Calculated properties

MgF2(110) on a SrZnO2(001) substrate | r²SCAN+rVV10 | work of separation 1.07 J/m² | shortest distance across 2.01 Å | interface dipole 1.43 eV
TaS2(0001) on a SrSe(100) substrate | r²SCAN+rVV10 (remark: this method failed a lab check: work of separation) | work of separation 0.444 J/m²
(101) tetragonal Be2HfNi4Si2 surface (P4/mmm, #123), non-spin-polarized | DFT (r2SCAN) | surface energy 2.3 J/m²
Fm-3m NaCl(100) on Fm-3m LiI(100) | r²SCAN+rVV10 | work of separation 0.171 J/m² | shortest distance across 2.52 Å | interface dipole -0.334 eV
monoclinic ZrO2(111) on an Ag2ZnSnS4(110) substrate | r²SCAN+rVV10 | work of separation 0.727 J/m² | shortest distance across 2.01 Å | interface dipole -0.629 eV
Mo0.25W0.75S2 on PtSSe | HSE06 with r²SCAN's spin-orbit shift | theoretical lower sheet's gap 2.11 eV | theoretical upper sheet's gap 2.05 eV
Al2O3 with a Pt3Ir metal gate | DFT (r2SCAN) (remark: a learned potential made the glass) | work function of the parted electrode 5.37 eV | unrelaxed work of separation 1.19 J/m²
LaSi2/BeTe(001) metal-semiconductor junction | DFT (r2SCAN) | interface energy -0.324 J/m²
ScPd3(100) on a cubic GaN(100) substrate, coincidence cell 2 | r²SCAN+rVV10 | shortest distance across 1.98 Å | interface dipole -3.32 eV
HfTe3(001) on a monoclinic HfO2(111) substrate | r²SCAN+rVV10 (remark: this method failed a lab check: work of separation) | work of separation 0.440 J/m²
LaPO4/4H-SiC stack | r²SCAN with hybrid band edges (remark: a learned potential made the glass) | hole barrier 1.90 eV
CaO(100) on a GaGeTe(0001) substrate | r²SCAN+rVV10 | work of separation 0.333 J/m² | shortest distance across 3.40 Å | interface dipole -0.136 eV
Fm-3m La(111) on P63/mmc Zr(0001) | r²SCAN+rVV10 | work of separation 2.47 J/m² | shortest distance across 3.09 Å | contact potential -1.00 eV
Al(111) contact on Si(111) | r²SCAN+rVV10 with HSE06 band edges (remark: this method failed a lab check: a barrier's change between two metals on one substrate) | electron barrier 0.501 eV | hole barrier 0.615 eV [experimental value: Al on Si: Schottky barrier for electrons 0.72 eV (300 K, n-type), Schottky barrier for holes 0.58 eV (p-type, etched surface)]
Pt(111) contact on HgCdO2(11-1) | r²SCAN+rVV10 with HSE06 band edges (remark: this method failed a lab check: a barrier's change between two metals on one substrate) | electron barrier 0.335 eV | hole barrier 1.52 eV
BaSe(100) grown on SrMg2Bi2(10-11) | r²SCAN+rVV10 with HSE06 band edges | valence offset (film less substrate) -2.27 eV | conduction offset (film less substrate) -0.165 eV